DFT results

| Compound | Symmetry | Case | Method | Remark | Isotropic ¹⁷O hyperfine coupling a [MHz] | Axial ¹⁷O hyperfine coupling b (A∥ = a + 2b) [MHz] | Quadrupole coupling eQVzz/h of ¹⁷O [MHz] | Net spin on the atom (in its Voronoi cell) [electrons] |
|---|---|---|---|---|---|---|---|---|
| monoclinic HfO₂ | P2₁/c | nitrogen dopant on an oxygen site neighboring a niobium dopant on a hafnium site, charge +1, spin 1/2, on the O site with 3 Hf at a mean 2.08 Å, about C1 symmetry, nucleus: O with 1 Nb at 1.92 Å and 2 Hf at 2.15 to 2.23 Å, 2.65 Å from the atom with the most spin | PBEsol on HSE06 geometries | this charge is never the stable one | -11.4 | -13.4 | -1.33 | 0.085 |